Calculated properties

r2SCAN predicts that the (101) surface of Mn2Pt2AlSi (space group P21/m, No. 11) has a surface energy per unit area of 1.37 J m-2.